[DFT-r2SCAN] Ba₂PbBrCl₅ (Cm): theoretical band-gap energy = 3.7 eV